Computed values

Ba2ZnTeO6 in Fm-3m
functional: r²SCAN+rVV10
ρ_calc: 7.00 g/cc
energy relative to competing phases: -59 meV per atom
E_coh per atom: 4.87 eV per atom